Calculated properties

Compound & Space group & Case & Theory & Remark & ΔE$_{f}$ [eV] \\
\hline
ordered Sn$_{0.2}$Ge$_{0.7}$Si$_{0.1}$ & Cm & neutral Ge vacancy (VGe) (site 6 of 7), 30-site supercell, all Δμ = 0 relative to the elemental phases & DFT (PBEsol) & doubtful: it includes the strain energy of another functional's geometry & 2.54 \\
WMoSe3Te & P3m1 & neutral Mo-on-W antisite (next to 3 Se and 3 Te), 36-atom cell, from the pure elements & rev-vdW-DF2 & - & -0.53 \\
NaAgCl$_{2}$ & P2/m & neutral Ag vacancy (VAg) (site 2 of 2), 24-site supercell, all Δμ = 0 relative to the elemental phases & DFT (PBEsol) & doubtful: it includes the strain energy of another functional's geometry & 0.65 \\
ordered Zr$_{0.5}$Ti$_{0.5}$Si & Pmc2$_{1}$ & neutral Zr vacancy (VZr), 32-site supercell, all Δμ = 0 relative to the elemental phases & PET-MAD-S 1.6 (machine-learned potential) & - & 3.58 \\
stannite Cu$_{2}$HgGeS$_{4}$ & I-42m & neutral Ge-on-Hg antisite (GeHg), referenced to the elemental phases, 32 atoms per supercell, biaxial ε$_{∥}$ = +1.5% in (001) & DFT-LDA & doubtful: it includes the strain energy of another functional's geometry & 0.72 \\
LiMg$_{6}$MnO$_{8}$ & P4/mmm & neutral O vacancy (VO) (next to 4 Mg and 2 Mn), 32-site supercell, all Δμ = 0 relative to the elemental phases & DFT (r2SCAN) & doubtful: it includes the strain energy of another functional's geometry & 5.29 \\
ordered Al$_{0.25}$Ga$_{0.75}$Sb & P-43m & neutral Cu interstitial defect ($\mathrm{Cu_{i}}$), 32-site supercell, all Δμ = 0 relative to the elemental phases & DFT (PBE) & doubtful & 1.46 \\
α-LiAlO2 & R-3m & neutral F interstitial, 28-atom cell, from the pure elements & DFT-LDA & - & 2.23 \\
Ga$_{2}$AlAs$_{3}$ & P-4m2 & neutral Al self-interstitial ($\mathrm{Al_{i}}$), 24-site supercell, all Δμ = 0 relative to the elemental phases & vdW-DF2 & doubtful: it includes the strain energy of another functional's geometry & 3.87 \\
In2GaAsSb2 & Pmn21 & neutral In-on-Ga antisite, 24-atom cell, from the pure elements & PET-OMat-S (machine-learned potential) & - & 0.14 \\
L12 Ni3Fe & Pm-3m & neutral H interstitial, 32-atom cell, Fe-rich & PET-OMat-S (machine-learned potential) & - & 0.11 \\
ordered GeS$_{0.5}$Se$_{0.5}$ & Cm & neutral Ge vacancy (VGe) (site 2 of 2), 36-site supercell, all Δμ = 0 relative to the elemental phases & DFT (PBEsol) & - & 0.61 \\
MoSiC$_{2}$ & P6$_{3}$mc & neutral Si vacancy (VSi), 32-site supercell, all Δμ = 0 relative to the elemental phases & DFT (PBE) & - & 3.86 \\
MoN (molybdenum mononitride) & P3m1 & neutral O interstitial defect ($\mathrm{O_{i}}$), 36-atom supercell, N-rich conditions & DFT (PBEsol) & - & 1.42 \\
ordered CdS$_{0.75}$Se$_{0.25}$ & Pmm2 & neutral Se vacancy (VSe), 32-site supercell, all Δμ = 0 relative to the elemental phases & PET-OMat-S (machine-learned potential) & - & 2.59 \\
WGeSi & I4mm & neutral W-on-Ge antisite (WGe), 27-site supercell, all Δμ = 0 relative to the elemental phases & DFT-LDA & doubtful: it includes the strain energy of another functional's geometry & 2.80 \\
SnPt$_{3}$S$_{4}$Se$_{4}$ & P2/m & neutral Pt-on-Se antisite (PtSe) (next to 1 Pt and 2 Sn), 24-site supercell, all Δμ = 0 relative to the elemental phases & rVV10 & - & 1.01 \\
CaCu$_{5}$ & P6/mmm & neutral Cu-on-Ca antisite (CuCa), 36-atom supercell, Cu-rich conditions & PET-MAD-S 1.6 (machine-learned potential) & - & 1.25 \\
TiNbMo$_{2}$ & C2/m & neutral Mo vacancy (VMo), 32-site supercell, all Δμ = 0 relative to the elemental phases & PET-OMat-S (machine-learned potential) & - & 3.04 \\
GaBAsSb & R3m & neutral As-on-Sb antisite, 28-atom cell, from the pure elements & MACE-MPA-0 (machine-learned potential) & - & 0.03 \\
NbMn$_{2}$Al & Fm-3m & neutral Nb vacancy (VNb), 32-site supercell, all Δμ = 0 relative to the elemental phases & DFT (PBEsol) & doubtful: it includes the strain energy of another functional's geometry & 3.45 \\
ordered Sn$_{0.5}$Si$_{0.5}$C & P3m1 & neutral H interstitial defect ($\mathrm{H_{i}}$), 32-site supercell, all Δμ = 0 relative to the elemental phases & MACE-MPA-0 (machine-learned potential) & - & 0.78 \\
LiAgTa$_{2}$O$_{6}$ & R3 & neutral Ta-on-Ag antisite (TaAg), 40-site supercell, all Δμ = 0 relative to the elemental phases & PET-OMat-S (machine-learned potential) & - & -0.32 \\
4H-silicon carbide & - & neutral C-on-Si antisite (CSi) (site 2 of 2), 32-atom supercell, C-rich conditions & PBE+D3 & - & 3.29 \\
ordered Ta$_{0.25}$Nb$_{0.75}$Sb & Pmm2 & neutral Sb-on-Ta antisite (SbTa), 32-site supercell, all Δμ = 0 relative to the elemental phases & DFT (PBE) & - & 2.37 \\
Ga$_{5}$AlP$_{3}$As$_{3}$ & P1 & neutral As-on-P antisite (AsP) (site 1 of 3), 36-site supercell, all Δμ = 0 relative to the elemental phases & r²SCAN+rVV10 & doubtful: it includes the strain energy of another functional's geometry & 0.14 \\
hexagonal H$_{2}$CdO$_{2}$ & - & neutral Li interstitial defect ($\mathrm{Li_{i}}$), 30-site supercell, all Δμ = 0 relative to the elemental phases & revTPSS & doubtful: it includes the strain energy of another functional's geometry & -0.38 \\
LiCuIn$_{2}$Se$_{4}$ & I-4 & neutral Cu-on-In antisite (CuIn) (site 2 of 2), 32-site supercell, all Δμ = 0 relative to the elemental phases & r²SCAN+D3(BJ)-ATM & doubtful: it includes the strain energy of another functional's geometry & 2.35 \\
ordered InP$_{0.375}$As$_{0.625}$ & Pm & neutral As vacancy (VAs) (site 2 of 5), 32-site supercell, all Δμ = 0 relative to the elemental phases & DFT (r2SCAN) & - & 2.77 \\
BaMn$_{2}$As$_{2}$ (barium manganese arsenide) & I4/mmm & neutral As vacancy (VAs), 25-site supercell, all Δμ = 0 relative to the elemental phases & DFT (PBEsol) & - & 3.38 \\
Hg2ZnTe3 & C2 & neutral Zn-on-Te antisite (2-fold site), 24-atom cell, from the pure elements & r²SCAN+rVV10 & doubtful: it includes the strain energy of another functional's geometry & 1.54 \\
Mo₂SSeTe₂ & P3m1, #156 & neutral Te-on-S antisite defect, 24-atom supercell, referenced to the pure elements & PBE+D3(BJ) & - & 1.08 \\